DFT results

AuCu3Ni5 (space group Imm2) was studied in PBEsol, where its formation energy equals 0.05 eV/atom. NbO4Sc (space group C2/c) was studied in vdW-DF2 (remark: doubtful: it includes the strain energy of another functional's geometry), where its formation energy equals -3.34 eV/atom.